With r²SCAN+rVV10, we obtain for C4H6O3 (space group #14) a formation energy of -0.53 eV/atom.
Calculations on Th2N2Se (space group #194) with DFT (r2SCAN) yield a formation energy of -2.19 eV/atom.